{"compound": "(101)-oriented alpha-Zr5Si4 surface", "system": "top layer 2 Si, then Zr", "method": "r²SCAN", "E_surf [J m-2]": 1.89}